First-principles data

Task: estimate the hybrid DFT (HSE06) result for Al4TiGeO10 [Amm2] (remark: without LO-TO splitting).
Answer: highest optical phonon frequency at Γ 912 cm-1